Nb4TlO5F [P4/mmm] was studied in DFT-r2SCAN, where its D_calc equals 7.58 g/cm^3, its energy relative to the most stable decomposition products equals 21 meV atom⁻¹, its cohesive energy Ec equals 6.23 eV per atom and its DOS at EF equals 0.18 per eV per atom.